DFT results

Compound, Space group, System, Functional, Remark, Surface energy [J/m²]
Ag1 Dy1 Si1, No. 189, "(10-10)-oriented surface, 6.0 Å thick film", MACE-MPA-0 (machine-learned potential), -, 1.40
Ag3 Sc1 Zn2, No. 194, "(10-10)-oriented surface, 7.7 Å thick film", PBEsol, -, 1.31
Ca1 Hg1 Sn1, No. 186, "(10-10)-oriented surface, 16.6 Å thick film", PET-OMat-S (machine-learned potential), -, 0.76
As1 In4 P3, No. 156, "(11-20)-oriented surface, 8.4 Å thick film", HISS, doubtful: it includes the strain energy of another functional's geometry, 0.63
stannite-type Cu2HgGeS4, -, "(100)-oriented surface, 10.9 Å thick film", HSE06, doubtful: it includes the strain energy of another functional's geometry, 0.87
La2Zn3Al6, P-62m, "(10-10) surface, 20.1 Å film", PET-OMat-S (machine-learned potential), -, 1.09
ZnHfN2, I-42d, "(110) surface, 6.6 Å film", r2SCAN+D3(BJ)+SOC, doubtful: it includes the strain energy of another functional's geometry, 2.03
Ba2 Se1 Te1, No. 166, "(11-20)-oriented surface, 4.8 Å thick film", r²SCAN, -, 0.49
CrPdP, P-62m, "(10-10) surface, 5.5 Å film", r²SCAN, -, 1.37
Y5PtSe4, I4/mmm, "(100) surface, 8.0 Å film", HSE06, doubtful: it includes the strain energy of another functional's geometry, 1.04
Ag1 Sb1 Te2, No. 12, "(010)-oriented surface, 8.6 Å thick film", HSE06, doubtful: it includes the strain energy of another functional's geometry, 0.21
Ba1 Se1 Te1, No. 44, "(010)-oriented surface, 11.0 Å thick film", r²SCAN, -, 0.38
Ag2 Sr1 Zn1, No. 166, "(11-20)-oriented surface, 6.8 Å thick film", r2SCAN+SOC, -, 0.78
HfNb2MoC4, C2/m, "(010) surface, 4.7 Å film", PET-MAD-S 1.6 (machine-learned potential), -, 3.44
Co1 Ga1 Mn1 Pt1, No. 216, "(110)-oriented surface, 4.2 Å thick film", PET-OMat-S (machine-learned potential), -, 1.56
Pt1 Y5 Zn4, No. 123, "(101)-oriented surface, 13.8 Å thick film", HSE06, doubtful: it includes the strain energy of another functional's geometry, 1.30